Calculated properties

At the r2SCAN meta-GGA level, yttrium scandium nitride (Y₂ScN₃) (space group #164) shows a highest principal lattice thermal conductivity (LTC) at 300 K from an r2SCAN phonon BTE calculation of 12.13 W m⁻¹ K⁻¹.

At the r2SCAN meta-GGA level, CdSnP₂ chalcopyrite shows a V/N of 25.5 Å^3/atom.

According to r2SCAN meta-GGA, calcium niobium oxide (CaNb₂O₆) (space group #14) has a highest principal lattice thermal conductivity (LTC) at 300 K from an r2SCAN phonon BTE calculation of 6.09 W m⁻¹ K⁻¹.

At the r2SCAN meta-GGA level, lanthanum iridium silicide (LaIrSi) (space group #198) shows an E_f of -1.10 eV/atom.

At the r2SCAN meta-GGA level, niobium carbide (Nb₃C₂) (space group #166) shows a V/N of 13.0 Å^3/atom.

According to r2SCAN meta-GGA, Zr3ZnO (space group Imma) has a calculated band gap of 0.00 eV.

At the Boltzmann equation in r2SCAN, with As's mass set to 31 level, BaNb2O3(AsO4)2 (space group R-3c) (temperature: 300, mass of: As, mass: 31.0) shows an off-diagonal share of the phonon thermal conductivity at 300 K from r2SCAN Boltzmann transport with one atomic species assigned a different mass of 45.80 %, a four-phonon scattering fraction for heat-carrying modes at 300 K from the Boltzmann transport equation with r2SCAN and an altered atomic mass for one element of 22.4 %, a mean free path Λ_50 at which the normalized cumulative κ_lat reaches 0.5 (r²SCAN BTE, one element's mass modified, T = 300 K) of 1.6 nm, a r2SCAN phonon thermal conductivity in the a direction at 300 K from Boltzmann transport theory with one element's mass artificially altered of 1.31 W m⁻¹ K⁻¹, a b-axis lattice thermal conductivity at 300 K (BTE, r2SCAN) with the atomic mass of one element changed of 1.31 W m⁻¹ K⁻¹ and a c-axis lattice thermal conductivity at 300 K from the Boltzmann transport equation in r2SCAN with the atomic mass of one element altered of 1.07 W m⁻¹ K⁻¹.

At the r2SCAN meta-GGA level, the (210) surface of gallium niobium oxide (GaNb₃O₉) (space group #26) shows a VBM depth below vacuum of 7.40 eV.

According to r2SCAN+rVV10, BiHg2I2 (space group P21/c) has a V/N of 37.4 Å^3/atom.

According to HSE06 hybrid DFT, ZrNF (space group #14) has a calculated smallest direct gap of 3.78 eV.

At the r2SCAN+U level, Sr3ScCrO6 (space group R-3c) shows a density of 5.11 g cm⁻³ and an energy relative to the most stable decomposition products of -51 meV atom⁻¹.

At the r2SCAN+rVV10 level, the (11-24) surface of KAuTe (space group P63/mmc) shows a γ_surf of 0.36 J m-2.

According to r2SCAN meta-GGA, the Y-Zr-Ni compound YZrNi₂ (space group #11) has a V/N of 18.2 Å^3/atom.

At the r2SCAN meta-GGA level, Cu3Au-type NaPb₃ shows a density of 9.14 g cm⁻³, an energy relative to the most stable decomposition products of -12 meV atom⁻¹, an E_coh of 2.54 eV/atom and a density of states at the Fermi level of 0.63 per eV per atom.

At the r2SCAN meta-GGA level, mercury niobium oxide (Hg₂Nb₂O₇) (space group #227) (gap: HSE06, wavelength: 589, thickness: 500) shows a calculated Kane energy at the minimum direct band gap of 1.84 eV.

At the r2SCAN meta-GGA level, In₃GeO₆ (space group #148) shows an E_f of -1.67 eV/atom.

According to r2SCAN meta-GGA, Al₂SiTe (space group #122) has a density of 3.29 g cm⁻³, an energy relative to the most stable decomposition products of 37 meV atom⁻¹ and an E_coh of 3.73 eV/atom.

At the r2SCAN+rVV10 level, the (001) surface of Ba-La-Pt compound Ba₂LaPt (space group #129) shows a γ_surf of 0.40 J m-2.

At the r2SCAN meta-GGA level, NaBaB12 (space group Fm-3m) shows a V/N of 10.7 Å^3/atom.

According to r2SCAN meta-GGA, Sc2OsSn (space group P4/mmm) has an elastic shear modulus of 46 GPa and a Young's modulus E of 119 GPa.

According to r2SCAN+rVV10, scandium titanium iridium boride (Sc₂TiIr₅B₂) (space group #127) has a width of the energy window where the principal components of Re ε differ in sign of 0.58 eV, a C* of 0.0, a CIELAB L* of 76, an a* of 0.00, a b* (yellowness/blueness) of 0.0 and a smallest principal plasma frequency ħω_p of 0.85 eV.

At the HSE06 with spin-orbit coupling where it matters, over all directions level, KTlCl4 (space group I41/a) shows an average electron effective mass of 0.70 m_0.

At the r2SCAN meta-GGA level, the Lu-Os compound Lu₃Os (space group #62) shows an electron–phonon coupling constant times mean square phonon energy in r2SCAN of 34 meV² and an ω_log (r2SCAN) of 8.6 meV.

According to r2SCAN, harmonic, magnesium hafnium nitride (MgHf₃N₄) (space group #166) (element: Mg) has a min. optical phonon freq. at Γ (DFT-r2SCAN, neg. if imag.) of 80 1/cm, a highest q = 0 phonon frequency from the analytic part of the r2SCAN dynamical matrix of 643 1/cm, a min. cell-doubling phonon freq. (r2SCAN, imaginary as negative) of 44 1/cm, a frequency of the most unstable phonon mode from r2SCAN (negative, or 0 if all modes are stable) of 0 1/cm, a maximum phonon frequency (r2SCAN) of 643 1/cm and a centre of gravity of the r²SCAN vibrational density of states of 336 1/cm.